DFT results

At the HSE06+rVV10 on r2SCAN+rVV10 geometries level, one Y atom on a free-standing graphene membrane from which one C atom has been removed (remark: not checked against measurements) shows a penetration barrier through the sheet from the landing site of 5.61 eV.
According to HSE06+rVV10 on r2SCAN+rVV10 geometries, Li/h-BN free-standing monolayer with a pentagon-heptagon grain boundary, tilt angle 21.8°, homoelemental B-B bonds (one Li atom) (remark: not checked against measurements) has a penetration barrier from above, relative to the landing site of 2.59 eV and a ΔE‡ for upward passage through the sheet, relative to the landing site on the lower face of 2.32 eV.
According to RPBE on r2SCAN+rVV10 geometries, one Li atom on defect-free freestanding single-layer 1H-WSe2 (remark: not checked against measurements) has a penetration barrier through the sheet from the landing site of 2.90 eV.
According to rev-vdW-DF2, single Mn atom on free-standing monolayer 1H-TaS2 with one S of the top layer substituted by O (remark: not checked against measurements; assumes that the spin changes freely) has a penetration barrier from above, relative to the landing site of 2.74 eV and a ΔE‡ for upward passage through the sheet, relative to the landing site on the lower face of 2.80 eV.
At the HSE06+rVV10 on r2SCAN+rVV10 geometries level, one Sr atom on free-standing monolayer 1H-MoS2 with two neighbouring S vacancies in the upper face (remark: not checked against measurements) shows a penetration barrier from above, relative to the landing site of 7.68 eV and a ΔE‡ for upward passage through the sheet, relative to the landing site on the lower face of 6.82 eV.
According to RPBE on r2SCAN+rVV10 geometries, one Na atom on free-standing pristine monolayer h-BN, at 6% biaxial tension (remark: not checked against measurements) has a penetration barrier through the sheet from the landing site of 7.19 eV.
At the RPBE on r2SCAN+rVV10 geometries level, single Cr atom on free-standing monolayer 1H-WSe2 with one Se of the top layer substituted by O (remark: not checked against measurements; assumes that the spin changes freely) shows a penetration barrier from above, relative to the landing site of 2.00 eV and a ΔE‡ for upward passage through the sheet, relative to the landing site on the lower face of 1.92 eV.
According to RPBE on r2SCAN+rVV10 geometries, free-standing monolayer 1H-MoS2 at 2% biaxial tension with two S vacancies, one in each face and as close as possible, plus one adsorbed Cu atom (remark: not checked against measurements) has a penetration barrier through the sheet from the landing site of 2.34 eV.
At the RPBE on r2SCAN+rVV10 geometries level, isolated V atom on substrate-free 1T-SnS2 single layer with a cross-layer S vacancy pair on nearest-neighbour top and bottom sites (remark: not checked against measurements; may not be converged; a trap on the path costs more to leave; assumes that the spin changes freely) shows a penetration barrier through the sheet from the landing site of 1.31 eV.
At the r2SCAN+rVV10 level, one Sb atom on free-standing pristine monolayer h-BN (remark: not checked against measurements; assumes that the spin changes freely) shows a penetration barrier through the sheet from the landing site of 9.95 eV.
According to RPBE on r2SCAN+rVV10 geometries, Fe single atom + V_Te(top) in free-standing 1H-MoTe2 monolayer (remark: not checked against measurements; assumes that the spin changes freely) has a penetration barrier from above, relative to the landing site of 2.74 eV and a ΔE‡ for upward passage through the sheet, relative to the landing site on the lower face of 0.05 eV.
According to rev-vdW-DF2 on r2SCAN+rVV10 geometries, single V atom on a pristine 2D GaSe sheet, one monolayer thick and freestanding (remark: not checked against measurements; a trap on the path costs more to leave; the highest hop lies on one face, not in the crossing) has a penetration barrier through the sheet from the landing site of 0.07 eV.
According to RPBE-D3(0) on r2SCAN+rVV10 geometries, one C atom on free-standing monolayer 1H-WS2 with one S vacancy in the upper face (remark: r2SCAN+rVV10 missed the one such barrier measured; bonds of the sheet break open; only between two bound sites, not for getting free; partly strain, at r2SCAN+rVV10's lattice constant) has a barrier to pass through the sheet from where it lands (from above) of 4.99 eV and a barrier to pass through the sheet from where it lands (from below) of 0.98 eV.
At the r2SCAN+rVV10 level, one Mn atom on free-standing monolayer h-BN with a single B vacancy (remark: not checked against measurements; leaving the opening costs more) shows a penetration barrier through the sheet from the landing site of 0.66 eV.
According to rev-vdW-DF2 on r2SCAN+rVV10 geometries, a lone Ru atom on unsupported monolayer 1H-MoS2 with one S vacancy on the upper face, under 4% in-plane biaxial tension (remark: not checked against measurements; from below, a trap on the path costs more to leave) has a penetration barrier from above, relative to the landing site of 2.26 eV and a ΔE‡ for upward passage through the sheet, relative to the landing site on the lower face of 0.63 eV.
According to r2SCAN+rVV10, single Pb atom on freestanding monolayer 1H-WS2 with one W and its six coordinating S atoms removed (remark: not checked against measurements; the empty opening is metastable; the atom falls into the opening, which then holds it; leaving the opening costs more) has a penetration barrier through the sheet from the landing site of 0.00 eV.
At the rev-vdW-DF2 on r2SCAN+rVV10 geometries level, single Ag atom on free-standing monolayer 1H-MoS2 with one S of the top layer substituted by O (remark: not checked against measurements) shows a penetration barrier from above, relative to the landing site of 6.18 eV and a ΔE‡ for upward passage through the sheet, relative to the landing site on the lower face of 6.13 eV.
At the r2SCAN+rVV10 level, one W atom on free-standing monolayer 1H-MoSe2 with two Se vacancies, one in each face and as close as they can be (remark: not checked against measurements; leaving the opening costs more) shows a penetration barrier through the sheet from the landing site of 2.35 eV.
At the r2SCAN+rVV10 on rev-vdW-DF2 geometries level, isolated Re atom on substrate-free 1H-TaS2 single layer with a through-thickness S divacancy, one S atom missing from each face at the same lateral site (remark: not checked against measurements; noisy, as this method makes the sheet falsely magnetic) shows a penetration barrier through the sheet from the landing site of 2.46 eV.
At the r2SCAN+rVV10 level, Co single atom + V_S(top) in free-standing 1H-WS2 monolayer (remark: not checked against measurements) shows a penetration barrier from above, relative to the landing site of 4.16 eV and a ΔE‡ for upward passage through the sheet, relative to the landing site on the lower face of 2.80 eV.
According to r2SCAN+rVV10, Au single atom + V_Se(top) in free-standing 1H-MoSe2 monolayer (remark: not checked against measurements) has a penetration barrier from above, relative to the landing site of 5.24 eV and a ΔE‡ for upward passage through the sheet, relative to the landing site on the lower face of 2.83 eV.
According to HSE06+rVV10 on r2SCAN+rVV10 geometries, In on pristine free-standing 1L h-BN (single atom) (remark: not checked against measurements) has a penetration barrier through the sheet from the landing site of 9.28 eV.
According to rev-vdW-DF2 on r2SCAN+rVV10 geometries, Ti on free-standing pristine graphene under +6% biaxial strain (tensile) (remark: not checked against measurements) has a penetration barrier through the sheet from the landing site of 4.32 eV.
At the rev-vdW-DF2 on r2SCAN+rVV10 geometries level, one cobalt atom on free-standing graphene with a six-atom hole (one ring) whose 6 rim atoms each carry one fluorine atom (remark: not checked against measurements; a trap on the path costs more to leave) shows a penetration barrier through the sheet from the landing site of 0.90 eV.